We ran PET-MAD-S 1.6 (machine-learned potential) on monoclinic GeSi3 (space group #12) and found that its volume per atom is 20.8 Å³/atom.

We ran PET-OMat-S (machine-learned potential) on rhombohedral Ba3IrMn2O9 (space group #160) and found that its volume per atom is 14.4 Å³/atom.